First-principles data

According to r²SCAN+rVV10, the reaction [C5H7O2]* + MoCl5 → Cl* + [C5H7O2]MoCl4* at a full inhibitor layer of acetylacetone (enol) (bound by Hacac + OH* → C5H7O2* + H2O; 3.3 per nm²) on amorphous HfO2 with 6.7 OH per nm² (1.19 nm² cell) (remark: not checked against measurements; an electron may have moved between the precursor and the surface; one patch of a glass that a learned potential made; the adsorbed precursor is ionized, so this holds only at about one per cell) has an activation barrier (from the adsorbed state) of 1.44 eV. According to r²SCAN+rVV10, the reaction Ru(acac)2(CO)2 → C12H13O6Ru* + H* (by C-H scission; Ru(acac)2(CO)2 = bis(acetylacetonato)dicarbonylruthenium) on clean Cu(111) (1.48 nm² cell) (remark: this method missed its lab check on barriers; the adsorbed molecule has a nearly broken bond) has an activation barrier (from the adsorbed state) of 1.65 eV. At the transition-state theory on rev-vdW-DF2//r²SCAN+rVV10 (no better than guessing on published processes) level, the initial uptake of bis(cyclopentadienyl)ruthenium with no inhibitor on bare Ru(0001) versus α-cristobalite SiO2(101) with 4.9 single silanols per nm² (precursor at 10 Pa) (remark: this method missed its lab check on sticking probabilities; first steps on ideal surfaces, not a film's selectivity; the limits are for a further step that takes 1 s or no time; this approach missed its lab check on selectivity; uptake on Ru(0001) may be too high) shows a lower limit of log10 of the uptake rate on Ru(0001) over that on hydroxylated cristobalite (150 °C) of 17.0 and a upper limit of log10 of the uptake rate on Ru(0001) over that on hydroxylated cristobalite (150 °C) of 23.5. According to HSE06-D3(BJ)//r²SCAN+rVV10, tricarbonyl(trimethylenemethane)ruthenium adsorbed on a full inhibitor layer of ethanol (bound by EtOH + OH* → C2H5O* + H2O; 5.7 per nm²) on wurtzite-structure (B4) CoO(0001) with 5.7 bridging OH per nm², standing in for the native oxide of cobalt (1.40 nm² cell) (remark: not checked against measurements) has a molecular adsorption energy (negative if bound) of -0.37 eV.